Calculated properties

With ωB97M-V//r²SCAN+rVV10, we obtain for the reaction SiH3Cl → SiH3* + Cl* on amorphous HfO2 with 6.7 OH per nm² (1.19 nm² cell) (remark: r2SCAN+rVV10 missed its lab check on barriers; a lower path may exist; an adduct forms first, over the path's highest saddle; one patch of a glass that a learned potential made) an activation barrier (from the adsorbed state) of 0.11 eV, a transition-state energy (relative to the separated reactants, after an earlier step) of -0.51 eV and a transition-state energy of an earlier step on adsorption (relative to the separated reactants) of -0.37 eV. With r²SCAN+rVV10, we obtain for the reaction CCTBA → Co2(CO)5(C6H10)* + CO (CCTBA = dicobalt hexacarbonyl tert-butylacetylene) at a full inhibitor layer of (dimethylamino)trimethylsilane (bound by SiMe3(NMe2) + H* → SiC3H9* + C2H7N; 2.8 per nm²), less one molecule per cell, on amorphous SiO2 with 4.1 OH/nm² (1.45 nm² cell) (remark: not checked against measurements; one patch of a glass that a learned potential made; the slab has a lower form) a reaction energy (from the separated reactants to the adsorbed products) of 0.62 eV and a reaction energy (from the separated reactants to the separated products) of 0.74 eV. With transition-state theory on r²SCAN+rVV10, we obtain for the reaction Cl* + Si3H8 → SiH3* + SiH2(SiH3)Cl on Si(100)-(2×1), with one Cl on each dimer atom (1.18 nm² cell, gas at 10 Pa) (remark: this method missed its lab check on sticking probabilities; a higher saddle may lie on the way; a lower path may exist; other bonds change too; the saddle covers only part of the step) a log10 of the net rate per site in s⁻¹, ignoring competing reactions (150 °C) of -18.5, a log10 of the net rate per site in s⁻¹, ignoring competing reactions (250 °C) of -15.3, a log10 of the net rate per site in s⁻¹, ignoring competing reactions (350 °C) of -13.1 and a log10 of the net rate per site in s⁻¹, ignoring competing reactions (450 °C) of -11.5. With transition-state theory on rev-vdW-DF2//r²SCAN+rVV10, we obtain for the reaction HfCp2Me2 → C12H15Hf* + H* (by C-H scission; HfCp2Me2 = bis(cyclopentadienyl)dimethylhafnium) at a full inhibitor layer of bis(dimethylamino)dimethylsilane (bound by SiMe2(NMe2)2 → SiC6H17N2* + ½ H2; 1.9 per nm²), less one molecule per cell, on clean (0001) facet of Ru (1.57 nm² cell, gas at 10 Pa) (remark: not checked against measurements; assumes that the H is carried off; with estimated vibrations) a log10 of the net rate per site in s⁻¹, ignoring competing reactions (150 °C) of 4.1, a log10 of the net rate per site in s⁻¹, ignoring competing reactions (250 °C) of 4.1 and a log10 of the net rate per site in s⁻¹, ignoring competing reactions (350 °C) of 3.8.